Computed values

formula; system; method; remark; result
clean Mo(110); ordered monolayer of the carboxylic acid C9H18O2 (R-COOH → RCOO* + ½ H2, R = octyl), surface density 4.09 molecules per nm², 2 in each cell; rev-vdW-DF2; "not checked against measurements; a carboxylate has bent over, and binds through its carbon too"; "ΔE_rxn per molecule (vs uncoated surface + gas, negative if favourable) -2.91 eV; reaction energy per unit area relative to the uncoated surface and gas-phase molecules (negative = favorable) -11.9 eV/nm²"
clean Cu(100); ordered monolayer of the phosphonic acid C6H7O3P (R-PO(OH)2 → RPO3H* + ½ H2, R = phenyl), surface density 4.51 molecules per nm², 2 in each cell; rev-vdW-DF2; not checked against measurements; "ΔE_rxn per molecule (vs uncoated surface + gas, negative if favourable) -1.97 eV; reaction energy per unit area relative to the uncoated surface and gas-phase molecules (negative = favorable) -8.9 eV/nm²; work function of the bare surface 4.81 eV"